Computed values

When CdSe (P63mc) at ambient pressure is measured, the zone-centre TO phonon is 5.13 THz. CdSe (cadmium selenide) (#225) (at 1 GPa) was studied in vdW-DF3-opt1 (remark: without LO-TO splitting), where its top optical phonon equals 104 cm⁻¹.